## Ag at the Σ9 (221)[1-10] symmetric tilt grain boundary in fcc Rh, substituting for Rh, 2.31 solute atoms per nm²
r2SCAN meta-GGA results
nearest-neighbour Ag–Rh spacing (minimum): 2.69 Å
Bader partial charge on the Ag solute: 0.07 e
grain boundary expansion relative to the clean boundary, measured along the boundary normal: 0.06 Å